{"formula": "hydrogen-terminated silicon (100)-(2×1) with singly capped dimer atoms and 3.4 × 10¹⁴ cm⁻² of bromine in place of hydrogen", "case": "recoil ejection of Br from the surface, outward normal impulse on an outermost bromine atom bound to 1 surface silicon atom, 1.18 nm² simulation cell at 0 K", "xc": "RPBE on r2SCAN geometries", "remark": "the same calculation in r2SCAN missed its lab check on differences between elements' cohesive energies", "unrelaxed removal energy of neutral Br (all atoms fixed) [eV]": 3.33}